Simulation summary

RPBE predicts that zinc germanium nitride [R3m] has an E_f of 0.15 eV atom⁻¹.
PET-MAD-S 1.6 (machine-learned potential) predicts that pyrite-type CdSe₂ has an incompressibility of 52 GPa.
PET-OMAD-S (machine-learned potential) predicts that MgSbBiS [P4/nmm] (at 3 GPa) has an average volume per atom of 23.4 Å^3/atom.
PET-OMat-S (machine-learned potential) predicts that GeSi₃O₈ [P2/m] (-3.6% uniaxial strain along [100]) has a strain energy per atom of 10.07 meV per atom and a longitudinal stress in uniaxial tension (+) or compression (−) of -10.54 GPa.